[r2SCAN ΔSCF on r2SCAN+rVV10 geometries] clean C54 TiSi₂(001) surface, surface Ti atom (bonded to 6 Si, and to O of the adsorbate; level with the adsorbate-free surface's top heavy atom) beside reacted SOCl2 (split into S (on Si and Ti), O (on Si and Ti) and 2 × Cl (on Ti)), coverage 0.64 per nm² (remark: its lab check passed, but had no case like this; the thin slab distorts; the surface is metastable, as it has a lower form; other products may be lower): core-level Ti 2p3/2 binding-energy shift (relative to the substrate's own line) = 0.81 eV, initial-state part of the Ti 2p3/2 shift (relative to the substrate's own line) = 1.11 eV, final-state (screening) part of the Ti 2p3/2 shift (relative to the substrate's own line) = -0.30 eV